Calculated properties

With RPBE on r2SCAN+rVV10 geometries, we obtain for 1T-SnS2 monolayer, free-standing, with adjacent upper-face and lower-face S vacancies at minimum separation and one Y atom (remark: the same calculation in r2SCAN+rVV10 missed its lab check; a lower state that displaces an atom of the sheet isn't counted) an E_bind at the most favourable binding site, free-atom reference, positive when bound of 5.46 eV and a most favourable site energy, adatom on the perfect sheet taken as zero of -0.23 eV.
Calculations on the Cl-O pair (both atoms off-center substitutionals on Ir sites) in iridium (Ir) [Fm-3m] (108 sites, Cl–O distance 2.23 Å, site-to-site distance 2.72 Å, zero shared host neighbours, Cl 4-fold and O 2-fold coordinated by Ir) with RPBE on rescaled r2SCAN geometries (remark: the same calculation in r2SCAN missed its lab check on indium's pairs in Cu and Ag; may include binding to the vacancies beside the guests; the interaction reaches far, so further shells and periodic images may matter) yield an E_bind (> 0 attractive, < 0 repulsive) of 0.873 eV.
Calculations on the Al_Ru + N_i defect complex in hexagonal ruthenium (Ru) [#194] (96-site supercell, 4.53 Å apart, sharing 1 host neighbour, N beside 6 Ru) with r2SCAN (remark: not checked against measurements; the interaction reaches far, so further shells and periodic images may matter; may not be converged with the k-mesh) yield an E_bind (> 0 attractive, < 0 repulsive) of 0.076 eV.
Calculations on one Mg atom on free-standing monolayer GaSe with one Se vacancy in the upper face with RPBE on r2SCAN+rVV10 geometries (remark: the same calculation in r2SCAN+rVV10 missed its lab check; may not be converged; a lower state that displaces an atom of the sheet isn't counted) yield an E_bind at the most favourable binding site, free-atom reference, positive when bound of 0.18 eV and a most favourable site energy, adatom on the perfect sheet taken as zero of -0.25 eV.